Within rev-vdW-DF2, solid Al3Dy(Me)12 (molecular crystal, space group P21/c, 8 formula units per primitive cell) is found to have a shortest Al···C contact between neighbouring molecules of 4.21 Å.